Calculated properties

Task: estimate the r2SCAN meta-GGA result for a N atom occupying a C lattice site in 4H-SiC (4H polytype, charge +1, C3v symmetry, atom: the defect's N, with 4 Si as neighbours).
Answer: largest principal self-force constant with all other atoms frozen 18.5 eV/Å², on-site IFC (intermediate axis, other atoms fixed) 18.4 eV/Å² and on-site force constant along the softest direction (all other atoms fixed) 18.3 eV/Å²

Task: estimate the r2SCAN meta-GGA result for N on O's site in amorphous In-Ga oxide (In:Ga = 1:1) (charge +1, as N bonded to an O, with O bonded to In at 2.18 Å, In at 2.26 Å, and N bonded to Ga at 1.96 Å, Ga at 1.98 Å, Ga at 2.04 Å) (remark: a learned potential made the glass).
Answer: O–N bond length 1.485 Å, highest harmonic LVM wavenumber of the defect in a rigid host 857 cm-1, Bader charge on that O atom -0.89 e and Bader charge on that N atom -0.90 e

Task: estimate the DFT (PBEsol) result for a lone molybdenum adatom on otherwise adsorbate-free β-Mo2N(001) (no chemical reaction with the support) (remark: the same calculation in r2SCAN+rVV10 missed its lab check).
Answer: adsorption energy relative to the isolated gas-phase atom (positive = exothermic) 4.87 eV

Task: estimate the r2SCAN+rVV10 result for HBr-dosed m-ZrO2(-111), initially clean, at an uptake of 5.3 HBr nm⁻² (1.33 nm² supercell) (remark: a rebuilt layer, which a real surface needn't reach).
Answer: shift of the vacuum level from the unmodified surface, relative to the potential deep in the slab 1.23 eV

Task: estimate the transition-state theory on r2SCAN+rVV10 result for the reaction Cl* + H* → HCl(g) (recombinative desorption; both atoms leave one Si atom) with both atoms from the first of two neighbouring top atoms that aren't dimerised (SiH-Cl and SiH-H) on otherwise H-covered Si (001)-2×1 surface with −1.5% in-plane lattice strain (2.29 nm² supercell) (remark: this method missed its lab check on barriers).
Answer: log₁₀ of the first-order rate constant for barrier crossing at 400 °C, in s⁻¹ -5.3, log₁₀ of the first-order rate constant for barrier crossing at 600 °C, in s⁻¹ -0.9, log₁₀ of the first-order rate constant for barrier crossing at 800 °C, in s⁻¹ 1.9 and log₁₀ of the first-order rate constant for barrier crossing at 1000 °C, in s⁻¹ 3.8

Q: What does transition-state theory on r2SCAN+rVV10 give for the reaction Si-N + H2 → Si-H + H-N of one molecule with one Si-N bond in amorphous phase of Si3N4 (one bond selected for low TS and product energies, r = 1.66 Å, CN(attacked Si) = 4 N, CN(leaving N) = 2 Si, angle at the leaving atom 113°) (remark: not checked against measurements; a learned potential made the glass; may be several orders of magnitude too high; the attacked bond doesn't fully break; no tunnelling or back reaction)?
A: The log10 of the reaction rate constant k in s⁻¹ at 25 °C, starting from the molecular precursor state beside the bond is 11.7 and the lg r at 25 °C (reaction frequency r per bond in s⁻¹, gas uptake equilibrated at 1 bar) is -24.9.

Q: What does HSE06 on r2SCAN geometries give for an O atom (bonded to 1 In, 1 Ga and 2 Zn; 2.81 Å from the defect) at an O vacancy holding one H (charge -1; as H on metal; the missing O was bonded to 2 In, 1 Ga and 1 Zn; nearest metals In at 1.8 Å, In at 1.9 Å, In at 2.7 Å, In at 3.3 Å and Ga at 3.6 Å) in In-Ga-Zn oxide (amorphous, 5:1:3 metal atomic ratio) (remark: such values missed their lab check; a learned potential made the glass; it may ionize in a larger cell; metals trap two of the electrons, and in HSE06 such forms are almost never as stable as charge +1; the sign means little, as η is near 1)?
A: The ¹⁷O quadrupolar coupling constant C_Q is -2.42 MHz.

Task: estimate the HSE06 hybrid DFT result for near-interfacial H_i defect in an a-HfO2/a-In3GaZn2O8 stack (d = 3.0 Å from interface 1 into a-In3GaZn2O8, bonding: 1 O (q = +1), 1 Hf + 1 Zn (q = -1)) (remark: one site in one model; one charge is only metastable; this method missed its lab check; includes rebonding).
Answer: 1D configuration coordinate offset ΔQ, charge states +1/0 5.5 amu^½ Å

Task: estimate the rev-vdW-DF2 result for the splitting of adsorbed CHOH into adsorbed HCO and one hydrogen adatom on the silicon-terminated (10-11) plane of hexagonal MoSi2 (remark: this method missed its lab check).
Answer: E_a from the adsorbed reactant 0.69 eV

Q: What does PBE0-D3(BJ)/SMD//B3LYP-D4 give for Si(SiH3)3-Br + OH⁻ (Si-Br cleavage in water, cluster model of halogen-etched Si) (1 M etchant, +3 explicit H2O, direct reaction, no adduct formed) (remark: this method missed its lab check)?
A: The Gibbs energy change ΔG for forming the prereaction complex from the separated reactants at 25 °C is 44.8 kJ mol⁻¹ and the product-complex free energy at 25 °C, referenced to the free reactants is -79.1 kJ mol⁻¹.

Q: What does r2SCAN with semicore states give for an O atom (bonded to 2 In and 2 Zn at 1.93 to 2.27 Å) in non-crystalline In-Zn oxide of metal composition In:Zn = 1:1 (no defects, quench #4) (remark: such values missed their lab check; a learned potential made the glass)?
A: The ¹⁷O quadrupolar coupling constant C_Q is -1.01 MHz.

Q: What does r2SCAN-D4//ωB97X-D3(BJ) give for gaseous TaI2 (name: tantalum diiodide) (remark: not checked against measurements; a ground state's spin is unsure; probably a little low, as the bonds to iodine come out too short)?
A: The vertical EA is 1.45 eV and the vertical detachment energy (VDE) of the anion is 1.55 eV.

Q: What does LAK on r2SCAN geometries give for an O atom (bonded to 4 In; 2.95 Å from the defect) at an O vacancy holding two H (charge +2; as one H on metal and a hydroxyl; the missing O was bonded to 1 In, 1 Ga and 1 Zn; nearest metals Ga at 1.8 Å, Zn at 2.1 Å, In at 2.1 Å, Ga at 3.0 Å and Zn at 3.6 Å) in In-Ga-Zn oxide (amorphous, 2:1:1 metal atomic ratio) (remark: such values missed their lab check; a learned potential made the glass; includes a lasting rearrangement of the glass)?
A: The ¹⁷O quadrupolar coupling constant C_Q is -2.47 MHz.

Task: estimate the PBEsol ΔSCF on r2SCAN geometries result for Al on In's site next to Si on In's site in bixbyite In2O3 (Ia-3) (charge +1, on the In site with 6 O at 2.18 Å and the In site with 6 O at 2.13 to 2.23 Å, atom: Al with 5 O at 1.84 to 1.96 Å, part of the defect) (remark: such values missed their lab check, which had only other elements).
Answer: Al 2p binding energy minus that of aluminum substituting for indium in charge state 0 0.15 eV

Task: estimate the harmonic transition-state theory on r2SCAN+rVV10//rev-vdW-DF2 result for N(CH3)2 ligand loss, Al(N(CH3)2)Cl2* → AlCl2* + N(CH3)2*, on the Al/Rh-terminated (110) face of RhAl (remark: the same calculation in rev-vdW-DF2 missed its lab check on barriers).
Answer: log10 k_fwd (s⁻¹) at 200 °C 6.1, log10 k_fwd (s⁻¹) at 300 °C 7.3, log10 k_fwd (s⁻¹) at 400 °C 8.1, base-10 logarithm of the per-site reverse rate constant in s⁻¹ at 300 °C and unit coverages 10.2 and log10 of the reaction probability per incident gas molecule at 300 °C 0.0

Q: What does HSE06-D3//r2SCAN+rVV10 give for SiH3(NiPr2) on bare alpha-Al2O3(0001) (coverage 0.73 per nm², reacted: split into SiC6H16N (on Al and O) and H (on Al), 1 Si-H bond opened) (remark: not checked against measurements; other products may be lower)?
A: The reactive chemisorption energy, gas-phase reference (negative = exothermic) is -2.38 eV.

Task: estimate the r2SCAN meta-GGA result for interstitial B at the coincidence interface of C54 TiSi2(001) with Si-terminated 3C-SiC(111) (most stable interstitial site, one solute atom per 0.59 nm², matched at 3:7 surface cells, rotated by 10.7°, SiC strained by 1.6% and 1%, with a the shortest axis and c the longest) (remark: not checked against measurements; an idealized interface, with no sites tried inside the SiC).
Answer: energy of the segregated solute minus that of the solute at an interstitial site in bulk TiSi2 -0.30 eV

Q: What does LAK on r2SCAN geometries give for a Zn atom (bonded to 4 O; 3.40 Å from the defect) at an O vacancy holding one H (charge +1; as H on metal; the missing O was bonded to 2 In and 1 Zn; nearest metals Zn at 2.1 Å, In at 2.1 Å, In at 2.1 Å, Ga at 3.0 Å and Zn at 3.5 Å) in melt-quenched amorphous InGaZnO4 (quench rate 3 K/ps) (remark: such values missed their lab check; a learned potential made the glass)?
A: The ⁶⁷Zn C_Q is -26.2 MHz.

Q: What does PBE0-D3(BJ)/SMD//B3LYP-D4 give for the aqueous cleavage of the Si-Si bond of SiH(OH)-SiH2 in the ring SiH(OH)(SiH2)3 (a cluster model of amorphous silicon) by OH⁻ (3 further explicit waters, etchant at 1 mol/L, associative path) (remark: this method missed its lab check)?
A: The maximum Gibbs energy rise from the reactants or any minimum to a later transition state at 25 °C is 56.1 kJ mol⁻¹ and the log10 of the reaction rate per bond in 1/s from the Eyring equation at 25 °C with 1 M etchant is 3.0.

Q: What does r2SCAN+rVV10 give for SiCl4 adsorbed on the clean Al(111) surface (molecular adsorption, coverage 0.91 nm⁻²) (remark: at best metastable, as a reacted form is lower in r2SCAN+rVV10; some Bader basins are ill defined)?
A: The q_ads (Bader, net) is -0.06 e.

Task: estimate the scalar-relativistic ωB97M-V result for a two-atom system of uncharged Cu and Y in free space (spin treatment: unrestricted, state: lowest found) (remark: unlike r2SCAN's).
Answer: net unpaired electron count at an internuclear distance of 2 Å 0.00

Task: estimate the HSE06 hybrid DFT result for the H–vacancy complex (H(i)–Vac(C)) in cubic diamond (C) (-2 charge state, S = 1/2, symmetry close to Cs).
Answer: total spin population on the C atoms 0.95 electrons and total spin population on the H atoms 0.04 electrons

Q: What does LAK on r2SCAN geometries give for an In atom (bonded to 6 O; 3.64 Å from the defect) at an O vacancy (charge +2; the missing O was bonded to 4 Zn; nearest metals Zn at 2.2 Å, Zn at 2.3 Å, Zn at 2.5 Å, Zn at 2.6 Å and Zn at 2.7 Å) in In-Ga-Zn oxide (amorphous, 1:3:6 metal atomic ratio) (remark: such values missed their lab check, which had only other elements; a learned potential made the glass)?
A: The indium-115 quadrupolar coupling C_Q is -96 MHz.

Q: What does optB88-vdW//rev-vdW-DF2 give for the reaction Me-amd* + HI* → HMe-amd* + I* on Ru(0001) (HMe-amd: N,N'-dimethylacetamidine, Me-amd: N,N'-dimethylacetamidinate) (remark: the same calculation in rev-vdW-DF2 missed its lab check)?
A: The activation barrier with respect to the separately adsorbed reactants is 0.25 eV.